As measured, SrS (NaCl structure, Fm-3m) at ambient pressure has a smallest direct gap of 4.83 eV (2 K, at X). Calculations on rock-salt strontium sulfide (at 6 gigapascals) with HSE06@PBE yield a calculated min. direct gap of 3.860 eV.
Calculations on CoCu3 [No. 65] with revPBE yield a D(E) averaged from about 0.2 eV below to about 0.2 eV above EF of 0.659 states/eV per atom, an avg. Fermi velocity vF of 4.099 10⁵ m/s, a spin polarisation near the Fermi level of -49.63 % and a highest spin magnetic moment among all atomic sites of 1.600 μ_B.
With mBJ, we obtain for Ag2MgHgAs2S6 [No. 1] (uniaxially strained by -0.75% along [100]) a directionally averaged hole effective mass (harmonic mean) of 1.316 mₑ.
Calculations on GeSi3O8 [No. 5] (+2% biaxial strain in (001), no Poisson relaxation) with r²SCAN yield an electron effective mass m* of 0.59 mₑ.
Calculations on CoHg5O6 [No. 156] with LAK yield a D(E) averaged from about 0.4 eV below to about 0.4 eV above EF of 0.196 states/eV per atom, a spin polarisation near the Fermi level of -69.18 % and a highest spin magnetic moment among all atomic sites of 2.740 μ_B.
With RPBE, we obtain for LaAgSeTe [No. 160] a calculated min. direct gap of 1.812 eV.
Calculations on NaBrF2 [No. 166] with PET-MAD-S 1.6 (machine-learned potential) yield a cell volume per atom of 18.3 Å3/atom.
Calculations on Se2S [C2] (-3% biaxial strain in the (001) plane) with PBE+D3(BJ) yield a total energy per atom referenced to zero strain of 3.913 meV/atom and an average of the two in-plane principal stresses (tension taken as positive) of -0.873 GPa.